Simulation summary

[PBEsol] Σ = 13 (510)[001] symmetrical tilt grain boundary decorated with silver in face-centred cubic Cu, solute coverage 1.02 atoms/nm² (remark: the same calculation in r2SCAN missed its lab check): lowest segregation energy E_seg,min with respect to the most stable solute site in bulk Cu (negative if bound) = -0.86 eV